{"formula": "O4SiTi", "sg": "F-43m, #216", "xc": "DFT (PBE)", "remark": "doubtful", "harmonic average of the effective mass of holes over crystal directions [m₀]": 1.652}
{"formula": "Ga2SSe", "sg": "P63mc, #186", "case": "biaxially strained by -0.5% in the (0001) plane", "xc": "r²SCAN+D3(BJ)", "harmonic average of the effective mass of holes over crystal directions [m₀]": 0.408, "strain energy [meV per atom]": 0.607, "average in-plane stress (σ_xx + σ_yy)/2 (tensile > 0) [GPa]": -0.704}
{"formula": "Na2PbO2", "sg": "P212121", "xc": "PBE+D3(BJ)", "harmonic average of the effective mass of holes over crystal directions [m₀]": 1.061}
{"formula": "Sn3S5Se", "sg": "P3m1", "xc": "r²SCAN+D3(BJ)", "harmonic average of the effective mass of holes over crystal directions [m₀]": 0.595}